Computed values

Crystal; Space group; Theory; Result
Li3S6ScU2; C2/m; r2SCAN meta-GGA; energy of formation -1.82 eV/atom
KCeSiSe4; P21; r²SCAN+rVV10; "distance to the next valence band of its spin 0.00 eV; distance to the valence top of the other spin 1.01 eV"
kesterite silver zinc tin sulfide; -; HSE06 hybrid DFT; calculated band gap 1.64 eV
Mn8Nb3Zr; Cm; r2SCAN meta-GGA; elastic constant (C46) -3.3 GPa